DFT results

Q: What does DFT (r2SCAN) give for a single H atom inserted into amorphous Ti47N33O20 (in one cell, at the most stable site, with nearby atoms Ti 1.84, Ti 1.92, Ti 1.95, Ti 2.19 Å away) (remark: a learned potential made the glass)?
A: The ν_min of the three H modes (host fixed) is 595 cm-1, the frozen-host H vibrational frequency ν_2 (second of three in ascending order) is 1295 cm-1 and the highest of the three H vibrational frequencies with host atoms fixed is 1609 cm-1.

Task: estimate the rev-vdW-DF2 result for the atomic H adsorbate on the Si-terminated Mo3Si (110) facet (the most weakly bound atom of an adsorbed layer of 10.3 H atoms/nm² (7 per cell), with the others left on the surface, most stable site).
Answer: H local vibrational mode (LVM) frequency, lowest of three, host frozen 473 cm-1, wavenumber ν̃ of the second highest of three localised hydrogen vibrations in a static lattice 981 cm-1 and highest of the three vibrational frequencies of H (host atoms fixed) 1361 cm-1